Calculated properties

stack of α-In2Se3-type Ga2Se3 (fourfold side up), α-In2Se3-type Ga2Se3 (fourfold side up) and α-In2Se3-type Ga2Se3 (fourfold side down) (bottom to top) in AcBbA BaCcB CaAbC stacking, stacking order: bottom → top, anions: uppercase by rev-vdW-DF2 with spin-orbit coupling (remark: not checked against measurements; rough, as the gap is nearly or fully closed) -> share of the conduction band minimum on layer 2 from the bottom 50 %, share of the conduction band minimum on layer 3 from the bottom 43 %
stack of MoS2, WS2 and WS2 (bottom to top) in AbA BcB AbA stacking, stacking notation starts at the bottom, capitals mark anions, common in-plane lattice imposed on the layers by r2SCAN+rVV10 (remark: not checked against measurements) -> share of the conduction band minimum on layer 2 from the bottom 0.00 %, share of the conduction band minimum on layer 3 from the bottom 0.00 %